We ran r2SCAN+rVV10 on La2(C4O4)(SO4)2·4H2O (P21/c) and found that its bulk elastic modulus is 48 GPa.
We ran r2SCAN+rVV10 on potassium tantalum chloride (K$_2$Ta$_3$Cl$_9$) (C2/m) and found that its distance to the convex hull is 0.0 meV/atom, its cohesive energy of the solid is 4.57 eV/atom, its theoretical density is 4.51 g/cm³ and its SOC-corrected formation energy is -1.802 eV/atom.
We ran r2SCAN on TiIr6Ga5 (Immm) and found that its average volume per atom is 14.0 Å3/atom.
We ran r2SCAN on Na3Ac2BiS6 (C2/m) and found that its r2SCAN band gap without spin-orbit coupling is 3.21 eV.
We ran r2SCAN on intermetallic Ta$_2$NiIr (P4/mmm) and found that its first-neighbor distance r(Ta–Ir) is 2.76 angstrom and its first-neighbor distance r(Ta–Ni) is 2.76 angstrom.
We ran r2SCAN on intermetallic MoMnRh$_2$ (I4/mmm) and found that its magnitude of the Mn quadrupole coupling constant is 0.701 MHz, its highest nuclear quadrupole resonance frequency of manganese is 0.210 MHz, its rhodium electric field gradient (V$_{zz}$) is 2.43 ×10²¹ V/m² and its (V$_{xx}$ − V$_{yy}$)/V$_{zz}$ at the Rh site is 0.00.
We ran r2SCAN shifted to the HSE06 gap on lithium calcium lead chloride (Li$_2$CaPbCl$_6$) (R3) and found that its absorption threshold for vertical transitions at α = 1 μm⁻¹ is 5.15 eV, its calculated onset–gap separation (E$_{onset}$ − E$_{gap}$) is 0.01 eV, its absorption threshold for vertical transitions at α = 10 μm⁻¹ is 5.52 eV, its direct absorption coefficient at 589 nm is 0.00 per μm and its ideal solar cell efficiency η (thickness L = 0.5 μm, direct absorption) is 0.0 %.
When BiFeSe (Pbca) is calculated with r2SCAN (remark: metallic, and in good metals electrons carry most of the heat), the K/μ is 2.13, the speed of sound (longitudinal) is 3.38 km/s, the shear wave velocity is 1.82 km/s, the mean sound velocity v$_m$ is 2.03 km/s, the Θ$_D$ is 214 K and the minimum phonon thermal conductivity is 0.49 W m⁻¹ K⁻¹.